Calculated properties

adsorbed Si₂H₆ on bare Ir(111), coverage 0.98 per nm², reacted: split into Si2H2 (on Ir) and 4 × H (on Ir), 4 Si-H bonds opened
functional: r²SCAN+rVV10
remark: some Bader basins are ill defined
net Bader charge on the adsorbate's original atoms: 2.61 e